Calculated properties

DFT (r2SCAN) gives an O atom (bonded to 2 In and 1 Ga; 3.34 Å from the defect) at an O vacancy (charge 0; the missing O was bonded to 1 In and 2 Ga; nearest metals Ga at 1.6 Å, In at 1.7 Å, Ga at 2.5 Å, Zn at 3.0 Å and Ga at 3.5 Å) in a-InGaZnO4 at a low density of 5.53 g/cm³ (remark: not checked against measurements; a learned potential made the glass; with the core hole its sign may differ) an initial-state O 1s core-level shift (CLS) from the mean O binding energy in the defect-free film of -0.06 eV and an initial-state contribution to the O 1s binding energy shift, referenced to the same atom with no defect present of -0.11 eV. DFT (r2SCAN) gives an O atom (bonded to 3 In; 2.87 Å from the defect) at an O vacancy (charge +2; the missing O was bonded to 3 In; nearest metals In at 2.2 Å, In at 2.4 Å, In at 2.6 Å, In at 3.2 Å and In at 3.6 Å) in In2O3 in the amorphous phase (remark: not checked against measurements; a learned potential made the glass; without the cell's charged background, about 0.2 eV higher per unit of positive charge; with the core hole its sign may differ) an initial-state O 1s core-level shift (CLS) from the mean O binding energy in the defect-free film of -0.12 eV and an initial-state contribution to the O 1s binding energy shift, referenced to the same atom with no defect present of 0.02 eV. DFT (r2SCAN) gives an O atom (bonded to 1 In, 1 Ga and 1 Zn; 2.62 Å from the defect) at an O vacancy (charge +2; the missing O was bonded to 3 In; nearest metals In at 2.3 Å, In at 2.4 Å, In at 2.7 Å, Ga at 3.0 Å and Zn at 3.1 Å) in a-InGaZnO (In:Ga:Zn = 4:2:3) (remark: not checked against measurements; a learned potential made the glass; includes a lasting rearrangement of the glass; without the cell's charged background, about 0.2 eV higher per unit of positive charge; with the core hole its sign may differ) an initial-state O 1s core-level shift (CLS) from the mean O binding energy in the defect-free film of 0.32 eV and an initial-state contribution to the O 1s binding energy shift, referenced to the same atom with no defect present of 0.39 eV. DFT (r2SCAN) gives an O atom (bonded to 1 In, 1 Ga and 1 Zn; to 2 In, 1 Ga and 1 Zn without the defect; 2.98 Å from the defect) at an O vacancy (charge 0; the missing O was bonded to 1 In, 1 Ga and 1 Zn; nearest metals Ga at 1.4 Å, Zn at 2.0 Å, In at 2.0 Å, In at 3.3 Å and Zn at 3.4 Å) in a-InGaZnO (In:Ga:Zn = 2:3:1) (remark: not checked against measurements; a learned potential made the glass; with the core hole its sign may differ) an initial-state O 1s core-level shift (CLS) from the mean O binding energy in the defect-free film of -0.47 eV and an initial-state contribution to the O 1s binding energy shift, referenced to the same atom with no defect present of -0.13 eV.